{"compound": "Al3InSe4", "space_group": "Cm, no. 8", "method": "HSE06+D3", "alloy formation enthalpy from the P63/mmc parent compounds InSe and AlSe [meV per atom]": 6.139}